Co2Mn3 [C2/c] by PBEsol+DMFT -> max. long-lived d moment (PM state) 0.542 μ_B, max. d-shell μ_inst 2.131 μ_B, quasi-particle mass in units of the bare band mass 1.587
Pt4La [I4/mmm] by MS-B86bl -> atomic volume 18.7 A^3/atom